Calculated properties

Formula	Case	Theory	Remark	Apparent activation energy relative to the separated reactants [eV]
bare Mo(110)	reaction InMe3 → InMe2* + Me* (InMe3 = trimethylindium) at a full inhibitor layer of butanethiol (bound by BuSH → C4H9S* + ½ H2; 5.9 per nm²), less one molecule per cell,, 1.54 nm² cell	optB88-vdW//r2SCAN+rVV10	not checked against measurements; the inhibitors move aside, over an unknown barrier; the top may be a constrained point on the way into the layer	0.22